monoclinic Er₂Mo₃O₁₀(SeO₃)₂·H₂O (space group #11) by DFT (r2SCAN) -> elastic modulus c11 138 GPa, elastic modulus c12 50.5 GPa, elastic modulus c13 40.4 GPa, elastic modulus c22 212 GPa, elastic modulus c23 41.7 GPa, elastic modulus c33 125 GPa
orthorhombic Sr₃Na₄P₄ (space group #71) by DFT (r2SCAN) -> heat of formation -0.84 eV/atom
orthorhombic Zn₇AuCu₅ (space group #44) by DFT (r2SCAN) -> ε′(633 nm) -20, ε″(633 nm) 28
YScCu3 (space group Cmcm) by DFT (r2SCAN) -> 400–700 nm absorption cross section per volume of a sphere in water in the small-particle limit 29 μm²/μm³, 700–1350 nm absorption cross section per volume of a sphere in water in the small-particle limit 3.5 μm²/μm³
orthorhombic PaAgBa₂S₅ (space group #36) by r2SCAN+rVV10 -> Ag-site Vzz 12.7 ×10²¹ V/m², quadrupole asymmetry parameter for silver 0.76, Pa-site Vzz 30.8 ×10²¹ V/m², quadrupole asymmetry parameter for protactinium 0.61
RbV2(PO4)3 (space group C2) by r2SCAN+U -> magnetic moment 0.11 Bohr magnetons per atom
ZnMnTa2O8 (space group C2) by r2SCAN+U -> number of electrons in occupied 3d states per Zn atom 9.9, zinc 3d band centre (filled states only, valence band top at zero) -4.14 eV, number of electrons in occupied 3d states per Mn atom 4.8, manganese 3d band centre (filled states only, valence band top at zero) -4.09 eV, number of electrons in occupied 5d states per Ta atom 2.3, tantalum 5d band centre (filled states only, valence band top at zero) -3.74 eV
monoclinic manganese(III) chloride (MnCl₃) (space group #15) by r2SCAN+U+rVV10 -> mdh* 21 mₑ, effective density of states for holes at room temperature 2.3e+21 cm^-3, separation of the two highest valence bands in the VBM spin channel 0.01 eV